Computed values

* BaSrHfS4 (space group Cmmm): LDA (remark: doubtful) harmonic mean of the directional hole effective masses 0.810 m₀
* ZnO (space group P3m1), -1.2% uniaxial strain along [11-20]: LDA harmonic mean of the directional hole effective masses 0.470 m₀ [experiment: unstrained ZnO (wurtzite, P63mc): hole mass = 0.59 m_e]
* Pb2Hg2SSe3 (space group Cm): LDA (remark: doubtful: the gap is so narrow that the bands may be inverted) harmonic mean of the directional hole effective masses 0.366 m₀
* In2TaNbO8 (space group P2): LDA harmonic mean of the directional hole effective masses 1.908 m₀